Calculated properties

reaction AlH3(N(CH3)3)* → AlH3* + N(CH3)3* on Al/Ni-terminated NiAl(110) precovered with 3.0 Me-amd per nm², 1.64 nm² cell, Me-amd: N,N'-dimethylacetamidinate | r²SCAN+rVV10//rev-vdW-DF2 (remark: the same calculation in rev-vdW-DF2 missed its lab check on clean surfaces' barriers; getting through the layer probably has a higher barrier; it binds differently on the clean surface; the clean surface's cell may differ in width; the clean surface's value is doubtful) | ΔΔE_TS (covered − clean, each vs. gas phase): 1.16 eV
reaction H2O2* → OOH* + H* on Ir(111) precovered with 1.9 hfac per nm², 1.61 nm² cell, hfac: hexafluoroacetylacetonate | optB88-vdW//rev-vdW-DF2 (remark: the same calculation in rev-vdW-DF2 missed its lab check on clean surfaces' barriers; the barrier may be far too high, as the path may not begin at the reactant's lowest pose; only an estimate, as no saddle converged; a reactant or product has no intact minimum; the clean surface's cell may differ in width; further bonds break past the saddle) | ΔΔE_TS (covered − clean, each vs. gas phase): -0.13 eV
reaction Rh(MeCp)(chd)* → Rh(cyclo[C(CH2)CHCHCHCH])(chd)* + H* on Rh(111) precovered with 5.7 NH per nm², 1.57 nm² cell, chd: 1,3-cyclohexadiene | optB88-vdW//rev-vdW-DF2 (remark: the same calculation in rev-vdW-DF2 missed its lab check on clean surfaces' barriers; the barrier may be far too high, as the path may not begin at the reactant's lowest pose; it binds differently on the clean surface) | ΔΔE_TS (covered − clean, each vs. gas phase): 1.18 eV
HCOOH* → COOH* + H* on Mo(110), 1.1 C6H5CH3 per nm² precoverage, simulation cell of 1.75 nm² in the surface plane | optB88-vdW//rev-vdW-DF2 (remark: the same calculation in rev-vdW-DF2 missed its lab check on clean surfaces' barriers; the barrier may be too high, as the path starts above the reactants' lowest state; the clean surface's cell may differ in width) | ΔΔE_TS (covered − clean, each vs. gas phase): -0.05 eV
(CH3)2NNH2(ads) → N(CH3)2(ads) + NH2(ads) on Ru(0001) at a 1,3-cyclohexadiene precoverage of 1.9 nm⁻², 1.59 nm² cell, chd: 1,3-cyclohexadiene | optB88-vdW//rev-vdW-DF2 (remark: the same calculation in rev-vdW-DF2 missed its lab check on clean surfaces' barriers; the clean surface's cell may differ in width) | ΔΔE_TS (covered − clean, each vs. gas phase): 0.33 eV
reaction TiCpCl3* → TiCpCl2* + Cl* on Si-terminated C54-TiSi2(111) precovered with 5.1 I per nm², simulation cell of 1.36 nm² in the surface plane | r²SCAN+rVV10//rev-vdW-DF2 (remark: the same calculation in rev-vdW-DF2 missed its lab check on clean surfaces' barriers; it binds differently on the clean surface) | ΔΔE_TS (covered − clean, each vs. gas phase): 0.11 eV